DFT results

α-cristobalite SiO2(101) surface with 4.9 single silanol groups per nm², C atom (in C6H14NSi; bonded to 3 H and Si; one of 2 alike) of the adsorbed product of the step O-H* + SiMe3(NC4H8) → O-SiMe2(NC4H8)* + CH4, adsorbed at a surface density of 0.61 × 10¹⁴ per cm² by r2SCAN ΔSCF on r2SCAN+rVV10 geometries (remark: not checked against measurements; the product may have lower forms) -> core-level C 1s binding-energy shift (relative to C bonded to 3 H and Si in gaseous SiMe3(NC4H8)) 0.31 eV, initial-state part of the C 1s shift (relative to C bonded to 3 H and Si in gaseous SiMe3(NC4H8)) 0.87 eV, final-state (screening) part of the C 1s shift (relative to C bonded to 3 H and Si in gaseous SiMe3(NC4H8)) -0.56 eV
clean (110) surface of molybdenum, reaction MoCl5 → MoCl4* + Cl* at a full inhibitor layer of HCOOH (bound by HCOOH → CHO2* + ½ H2; 7.2 per nm²), less one molecule per cell,, cell footprint 1.54 nm², gas pressure set to 10 Pa by transition-state theory on rev-vdW-DF2//r2SCAN+rVV10 (remark: not checked against measurements; a product has no bond to the surface, and might desorb; from a constrained structure, not a true saddle; the inhibitors move aside, over an unknown barrier; the product can fall back, so it assumes a further step that takes 1 s; with estimated vibrations) -> log10(net TOF / s⁻¹) at 250 °C, without competing reactions -5.2, log10(net TOF / s⁻¹) at 400 °C, without competing reactions -4.1, log10(net TOF / s⁻¹) at 550 °C, without competing reactions -5.3
amorphous InGaZnO4 surface with 6.9 OH nm⁻², etch step *Ga + *OH + HBr(g) → *Ga-Br + H2O(g) (HBr turning OH into H2O, with its Br going to Ga), surface area of 1.16 nm² per cell by r2SCAN+rVV10 (remark: not checked against measurements; one patch of a glass that a learned potential made; the surface is metastable, as it has a lower form) -> adsorption energy before reaction (negative if bound) -0.47 eV, reaction energy from the separated reactants to the separated products -0.91 eV, ΔE from separated reactants to adsorbed products, prior to desorption -1.62 eV, reaction energy of the product desorption step 0.71 eV
m-hafnium oxide, Ni_Hf defect by DD-RSH-CAM (remark: a charge may not be stable; this method missed its lab check on levels) -> 300 K emission peak width (FWHM) for capture of a CBM electron by the -1 charge state 0.68 eV